DFT results

ordered Ge₀.₅Si₂.₅N₄ in R3̄m, neutral H interstitial (Hᵢ), 28-atom host supercell, chemical potentials taken from the elemental phases
functional: optB86b-vdW
remark: doubtful: it includes the strain energy of another functional's geometry
formation energy: 3.28 eV

Ga₃PO₇ in R3m, neutral missing Ga atom (v_Ga), 33-atom host supercell, chemical potentials taken from the elemental phases
functional: PBE+D3(BJ)
remark: doubtful: it includes the strain energy of another functional's geometry
formation energy: 9.62 eV

Bi₃Sb₃Te₄Se₂ in P3m1, neutral Sb self-interstitial (Sbᵢ), 36-atom host supercell, chemical potentials taken from the elemental phases
functional: SevenNet-l3i5+D3(BJ) (machine-learned potential)
formation energy: 1.08 eV

lithium gold oxide LiAuO in Cmme, neutral missing O atom (v_O), 24-atom host supercell, chemical potentials taken from the elemental phases
functional: PBEsol
formation energy: 2.35 eV

TaWMo2Se8 in Pmm2, neutral Se vacancy (next to 2 Mo and 1 Ta), 24-atom cell, from the pure elements
functional: PET-OMat-S (machine-learned potential)
remark: doubtful: it includes the strain energy of another functional's geometry
formation energy: 2.75 eV

KRbSn2O3 in R-3m, neutral Rb vacancy, 28-atom cell, from the pure elements
functional: PET-OMat-S (machine-learned potential)
formation energy: 2.04 eV

indium gallium aluminum nitride InGa₃Al₂N₆ in P3m1, neutral Li interstitial (Liᵢ), 36-atom host supercell, chemical potentials taken from the elemental phases
functional: PBEsol
formation energy: 1.46 eV

Zn4TeSe3 in P-43m, neutral Te-on-Se antisite, 32-atom cell, from the pure elements
functional: PET-OMat-S (machine-learned potential)
formation energy: 0.52 eV